Computed values

formula	symmetry	functional	result
Pb2SiS4 (lead thiosilicate)	P21/c	r²SCAN with spin–orbit coupling	spin-orbit-induced spin splitting in the valence band 0.00 meV; valence-band linear Rashba/Dresselhaus spin-splitting coefficient 0.00 eV Å; conduction-electron spin splitting 0.00 meV; spin-splitting strength α in the conduction band 0.00 eV Å
NH4SCN	P21/c	r²SCAN with spin–orbit coupling	spin-orbit-induced spin splitting in the valence band 0.00 meV; valence-band linear Rashba/Dresselhaus spin-splitting coefficient 0.00 eV Å; conduction-electron spin splitting 0.00 meV; spin-splitting strength α in the conduction band 0.00 eV Å
Ag3(SO4)F	P-43m	r²SCAN with spin–orbit coupling	spin-orbit-induced spin splitting in the valence band 0.00 meV; conduction-electron spin splitting 0.00 meV
Na2SrCeTe4	P2/m	r²SCAN with spin–orbit coupling	spin-orbit-induced spin splitting in the valence band 0.00 meV; valence-band linear Rashba/Dresselhaus spin-splitting coefficient 0.00 eV Å; conduction-electron spin splitting 0.00 meV; spin-splitting strength α in the conduction band 0.00 eV Å
Pb2ZrTiO6 (lead zirconate titanate 50/50)	I4mm	r²SCAN with spin–orbit coupling	spin-orbit-induced spin splitting in the valence band 13 meV; valence-band linear Rashba/Dresselhaus spin-splitting coefficient 0.38 eV Å; conduction-electron spin splitting 24 meV; spin-splitting strength α in the conduction band 0.46 eV Å
RbLiTiO3	Cmcm	r²SCAN with spin–orbit coupling	spin-orbit-induced spin splitting in the valence band 0.00 meV; valence-band linear Rashba/Dresselhaus spin-splitting coefficient 0.00 eV Å; conduction-electron spin splitting 0.00 meV; spin-splitting strength α in the conduction band 0.00 eV Å
Rb2WF8	Imm2	r²SCAN with spin–orbit coupling	spin-orbit-induced spin splitting in the valence band 0.00 meV; conduction-electron spin splitting 2 meV
ZnSnP4O12	C2/c	r²SCAN with spin–orbit coupling	spin-orbit-induced spin splitting in the valence band 0.00 meV; valence-band linear Rashba/Dresselhaus spin-splitting coefficient 0.00 eV Å; conduction-electron spin splitting 0.00 meV; spin-splitting strength α in the conduction band 0.00 eV Å